* gas-phase oxygen transfer RhCp + N2O → RhOCp + N2: transition-state theory with Eckart tunneling on r2SCAN-D4//ωB97X-D3(BJ) (remark: the same calculation in ωB97M-V missed its lab check on rates; needs a change of spin, so may be far slower; overstated, as the saddle lies below the reactants) log₁₀ k_∞ at 100 °C (triplet PES, k_∞ in cm³ molec⁻¹ s⁻¹) -9.4, log₁₀ k_∞ at 200 °C (triplet PES, k_∞ in cm³ molec⁻¹ s⁻¹) -9.4, log₁₀ k_∞ at 300 °C (triplet PES, k_∞ in cm³ molec⁻¹ s⁻¹) -9.3, log₁₀ k_∞ at 400 °C (triplet PES, k_∞ in cm³ molec⁻¹ s⁻¹) -9.3
* amorphous In-Zn oxide (In:Zn = 2:1), O atom (bonded to 3 In and 1 Zn; 3.75 Å from the defect) at interstitial H (charge -1; as H on metal; nearest metals In at 1.8 Å, In at 1.9 Å, Zn at 2.9 Å, In at 3.0 Å and Zn at 3.4 Å): DFT (r2SCAN) (remark: such values missed their lab check; a learned potential made the glass; usually not the lowest form at this charge) NQCC C_Q for ¹⁷O 3.33 MHz, quadrupole asymmetry parameter η 0.61
* first transition state for HF-assisted hydrolysis of the Si–N bond in the silicon nitride cluster model Si(NH2)3-NHSiH3 in aqueous solution, 3 further explicit waters, etchant at 1 mol/L, associative path; at this point: Si-O forms: B3LYP-D4/C-PCM r(Si–N_leaving) 1.709 angstrom, magnitude of the imaginary wavenumber 110 cm⁻¹, Si-O distance (forming bond) 2.325 angstrom, attack angle relative to the bond to the leaving group 85 deg
* 3-atom tungsten cluster on the α-cristobalite SiO2(101) surface functionalized with 4.9 NH2 groups per nm², unreacted on the surface: r2SCAN+rVV10 (remark: this method missed its lab check; may include a change of the surface itself; rests on an intact structure that is metastable against reacting with the surface; the surface is metastable, as it has a lower form) energy of the heaped or upright form less the flat-lying form -0.34 eV
* amorphous oxide of Ga and Zn in the atomic ratio 2:1, Zn atom (neighbours O at 1.93, 1.94, 1.96 and 1.99 Å; nearest metal Ga at 3.02 Å; 4.93 Å from the defect) at an O vacancy (charge +1; the missing O was bonded to 2 Ga and 2 Zn; nearest metals Ga at 2.2 Å, Ga at 2.3 Å, Zn at 2.4 Å, Zn at 2.6 Å and Ga at 3.5 Å): HSE06 on r2SCAN geometries (remark: not checked against measurements; a learned potential made the glass; the isotropic part lacks core polarization; this form is never the stable one in HSE06) A_iso(⁶⁷Zn) 8.4 MHz, ⁶⁷Zn hyperfine principal value (smallest in magnitude) 7.8 MHz, intermediate-magnitude ⁶⁷Zn A-tensor principal component 7.9 MHz, ⁶⁷Zn hyperfine coupling A_zz (largest-magnitude principal value) 9.3 MHz
* Ca-doped polar orthorhombic Hf0.5Zr0.5O2 (Pca2₁) with Ca on 3.12% of cation sites and charge-compensating vacancies on 1.56% of O sites, zero stress, one Zr16Hf15CaO63 SQS supercell, coherent switching, oxygen moving across the cation planes, Pbcm pathway: DFT (r2SCAN) (remark: the same calculation in r2SCAN+rVV10 missed its lab check; real films switch at far lower fields) intrinsic coercive field from the maximum slope of the switching path, forward 17.5 MV/cm, E_c (intrinsic, max. path slope, backward) 17.5 MV/cm
* oxygen vacancy in amorphous mixed In–Ga oxide, metal ratio In:Ga = 1:2, 180-atom model no. 8: r2SCAN + transition-state theory (remark: a learned potential made the glass; not checked against measurements; corrected for the glass's own relaxation; a lower path may be missing) log10 of the defect diffusion coefficient in cm²/s at 100 °C, with the Fermi level at the CBM and trapping at charge 0 -26.8, log10 of the defect diffusion coefficient in cm²/s at 200 °C, with the Fermi level at the CBM and trapping at charge 0 -21.1, log10 of the defect diffusion coefficient in cm²/s at 300 °C, with the Fermi level at the CBM and trapping at charge 0 -17.3, log10 of the defect diffusion coefficient in cm²/s at 400 °C, with the Fermi level at the CBM and trapping at charge 0 -14.8
* 4H-silicon carbide, B_C-H_i pair, 4H polytype, charge 0, Cs symmetry, local vibrational mode: the 2nd highest of 2, a bend or wag of H across its bond to B: RPBE at r2SCAN's lattice ω_harm 1508 cm⁻¹
* polar Pca2₁ Hf0.5Zr0.5O2 with anion-site N at 3.12% and charge-compensating O vacancies at 1.56% of the O sites, mechanically free, single Hf16Zr16O61N2 SQS, monodomain, long axis as 1, polarization as 3, sign of P taken from the fluorite reference: r2SCAN+rVV10 (remark: not checked against measurements) stiffness coefficient C11 394 GPa, stiffness coefficient C22 399 GPa, stiffness coefficient C33 402 GPa, stiffness coefficient C23 135 GPa, stiffness coefficient C13 120 GPa, stiffness coefficient C12 155 GPa
* gaseous SiH2(NMe3), name: dihydrido(trimethylamine)silicon: PBE0-D3(BJ)//ωB97X-D3(BJ) (remark: not checked against measurements) IE_v 7.07 eV, adiabatic IE 6.46 eV
* Re at the bcc Mo Σ13 (510)[001] symmetric tilt boundary, one solute per 0.76 nm² of boundary area: DFT-PBEsol (remark: the same calculation in r2SCAN missed its lab check) segregation energy at the preferred site with respect to the substitutional position in bulk Mo (negative = exothermic) -0.26 eV
* niobium disilicide (P6_222), B_Si center: DFT (r2SCAN) (remark: not checked against measurements) formation energy relative to the most stable B site in the extreme Nb-rich limit, where a native defect has zero formation energy 0.00 eV, formation energy relative to the most stable B site in the extreme Si-rich limit, where a native defect has zero formation energy 1.82 eV, formation energy relative to the most stable B site, at the midpoint of the chemical potential range 0.68 eV
* Nb(CH3O)5 + AlH3 → NbH(CH3O)4 + AlH2(CH3O) (gas-phase ligand exchange): PW6B95-D3(BJ)//ωB97X-D3(BJ) (remark: not checked against measurements) ΔH_rxn at 298 K -20.3 kJ/mol
* CH2NCCH(ads) → CH2NCC(ads) + H(ads) on NiSi(111) with mixed Ni/Si termination: harmonic transition-state theory on r2SCAN+rVV10//rev-vdW-DF2 (remark: the same calculation in rev-vdW-DF2 missed its lab check on barriers; the surface itself rearranges; the barrier may be too low, as DFT didn't follow the whole path) log10(k_1/s⁻¹), forward step, T = 200 °C -3.3, log10(k_1/s⁻¹), forward step, T = 300 °C -0.4, log10(k_1/s⁻¹), forward step, T = 400 °C 1.7, log10(k_rev/s⁻¹) at 300 °C, per site at unit coverages 1.6, log₁₀ of the surface reaction probability per collision from the gas phase at 300 °C 0.0
* amorphous Al3O3N network, one H2 molecule, at one supercell's bottleneck, ringed by 5 Al, 2 N and 3 O atoms and centred 1.67 Å from the nearest atom of the empty host, with a closest H–O contact of 1.71 Å: r2SCAN on r2SCAN+rVV10 geometries (remark: not checked against measurements; a learned potential made the glass; bonds of the glass change; for the intact gas, which may also react with the glass) E_TS − E_gas for permeation (TS: highest point of the easiest path through the glass, gas: free-gas reference state) 2.32 eV, activation energy for diffusion, from the most stable site to the top of the easiest path through the glass 1.78 eV
* copper (Fm-3m), interstitial carbon atom paired with a substitutional phosphorus atom on the copper site, cell with 108 lattice sites, defect–defect distance 4.04 Å, 1 bridging host atom, C 6-fold coordinated to Cu: DFT (r2SCAN) (remark: not checked against measurements; may not be converged with the k-mesh) binding energy (positive for attraction) -0.006 eV